Computed values

formula & case & method & remark & result \\
\hline
hydroxylated α-Al2O3(1-102), with 4.1 terminal OH and 4.1 bridging OH per nm², after adsorbing 6.6 HF per nm² & 1.22 nm² cell & r²SCAN+rVV10 & a rebuilt layer, which a real surface needn't reach; the starting surface has a lower form & pre-modification mean Bader charge, lifted surface O bonded to 1 added H -1.40 e; final mean Bader charge on lifted surface O with 1 bonds to added H -1.21 e \\
initially bare Rh(111), after adsorbing 8.0 Cl per nm² & 0.75 nm² cell & r²SCAN+rVV10 & r2SCAN+rVV10's magnetism here may be an artefact & q_Rh from Bader analysis before modification, averaged over surface Rh that will bond to 1 added Cl -0.05 e; post-modification mean Bader charge of surface Rh bound to 1 added Cl 0.16 e; mean Rh–Rh back-bond length before modification, for back bonds that stay intact, surface Rh bonded to 1 of the added Cl 2.668 Å; average length of the unbroken Rh–Rh back bonds after surface modification, for surface Rh atoms with 1 added Cl attached 2.668 Å \\